Computed values

With optB86b-vdW, we obtain for an antiparallel bilayer of H-WTe2 on SnS2 midway between AbC AcA and AbC BaB stacking (atomic planes listed from the bottom, A/B/C for anions, layers strained to share one in-plane unit cell) (remark: not checked against measurements; rough, as the gap is nearly or fully closed; sensitive to the choice of valence shells) an energy relative to AbC AcA stacking of 33.69 meV per unit cell and an interlayer spacing d (between the facing atomic planes) of 3.326 Å.